{"formula": "orthorhombic CoGaAl2", "sg": "Cmcm", "xc": "r2SCAN", "Re(ε) at 633 nm": 12, "dielectric loss factor ε″ at 633 nm wavelength": 27}
{"formula": "TaIrGa", "sg": "P-6m2", "xc": "r2SCAN", "Re(ε) at 633 nm": 17, "dielectric loss factor ε″ at 633 nm wavelength": 10}